Calculated properties

## indium arsenide, (110)-oriented film, about 9 Å thick
PBE+D3(BJ) results
electron affinity χ: 4.00 eV